{"formula": "CdNa6Si2", "sg": "C2/m", "xc": "hybrid DFT (HSE06)", "calculated band gap [eV]": 0.2}
{"formula": "CoGa5Ru4", "sg": "P4/mmm", "xc": "DFT (r2SCAN)", "volume [Å³ per atom]": 13}
{"formula": "F6GaPbTl", "sg": "P312", "xc": "hybrid DFT (HSE06)", "calculated band gap [eV]": 5.5}
{"formula": "B2LaNi8Zr", "sg": "P6/mmm", "xc": "DFT (r2SCAN)", "reflectance (450 nm) [%]": 61, "reflectance (550 nm) [%]": 62, "reflectance (633 nm) [%]": 62, "reflectance (650 nm) [%]": 62}